First-principles data

formula  space group  method  result
AlAsSnSe  #156  HSE06+D3  calculated density 4.516 g cm⁻³; average nearest-neighbour interatomic distance 2.538 angstrom; a-axis lattice constant 3.917 angstrom; cell parameter along the c axis 8.293 angstrom; avg. NN distance at the Sn site (4 neighbors) 2.609 angstrom
CuIrTi  #63  GGA-PBEsol  calculated density 12.24 g cm⁻³; average nearest-neighbour interatomic distance 2.597 angstrom; a-axis lattice constant 2.973 angstrom; length of lattice vector b 13.12 angstrom; cell parameter along the c axis 4.225 angstrom; avg. NN distance at the Ir site (10 neighbors) 2.674 angstrom
Y2In2S  R-3m  GGA-PBEsol  calculated density 5.719 g cm⁻³; average nearest-neighbour interatomic distance 2.721 angstrom; a-axis lattice constant 3.676 angstrom; cell parameter along the c axis 32.72 angstrom; avg. NN distance at the Y site (3 neighbors) 2.666 angstrom
Hf2CdC  R3m  r²SCAN  calculated density 11.36 g cm⁻³; average nearest-neighbour interatomic distance 2.483 angstrom; a-axis lattice constant 3.275 angstrom; cell parameter along the c axis 22.72 angstrom; avg. NN distance at the Cd site (13 neighbors) 3.270 angstrom